r²SCAN run on RbMgPO4 (Pnma) finished: electron effective mass m* = 0.52 m_e
r²SCAN run on Mg2Ag2Ga3 (C2/m) (remark: metallic, and in good metals electrons carry most of the heat) finished: Pugh's ratio B/G = 3.50, longitudinal speed of sound = 4.00 km s⁻¹, shear wave velocity = 1.82 km s⁻¹, v_m = 2.05 km s⁻¹, T_Debye = 231 K, minimum lattice thermal conductivity κ_min = 0.61 W m⁻¹ K⁻¹
r²SCAN run on ordered Ta0.5Nb0.5 (Pm-3m) finished: Ta 5d PDOS per atom integrated over occupied states = 3.9, normalized first moment of the occupied Ta 5d projected density of states about E_F = -1.63 eV, Nb 4d PDOS per atom integrated over occupied states = 4.3, normalized first moment of the occupied Nb 4d projected density of states about E_F = -1.69 eV
HSE06 run on SrBiMn2O6 (I4mm) finished: size of the largest magnetic moment inside any manganese atomic sphere = 3.11 μ_B
r²SCAN run on SrMg2Sn2 (P2_1/m) finished: Sn 5s PDOS per atom integrated over occupied states = 1.7, normalized first moment of the occupied Sn 5s projected density of states about E_F = -7.41 eV, Sn 5p PDOS per atom integrated over occupied states = 4.0, normalized first moment of the occupied Sn 5p projected density of states about E_F = -2.23 eV
r²SCAN run on TmRhB4 (Pbam) finished: N(E_F) = 0.22 per eV per atom
r²SCAN run on Mg2Pd4Cu3 (C2/m) finished: incompressibility = 135 GPa
r2SCAN+rVV10 run on CdI2 (R-3m) finished: formation energy = -0.71 eV/atom [lab value: CdI2 (phase not stated): formation enthalpy -203 kJ/mol, or -0.701 eV/atom (298 K)]
r²SCAN run on BaIrIn6 (P4/mmm) finished: Ir–In nearest-neighbor distance = 2.79 Å, first-neighbor distance r(In–In) = 2.82 Å, Ba–In nearest-neighbor distance = 3.62 Å
r²SCAN run on Fr2TlInF6 (Fm-3m) finished: volume = 21.6 Å³/atom
r²SCAN run on Pt3Zn2 (P4/mmm) finished: formation energy = -0.50 eV/atom
r2SCAN+U run on Sr2CoWO6 (P-1) finished: modulus of rigidity (G) = 43.7 GPa, modulus of elasticity = 120 GPa, Poisson coefficient = 0.37, theoretical density = 6.83 g/cm^3, B = 149 GPa, universal anisotropic index = 3.4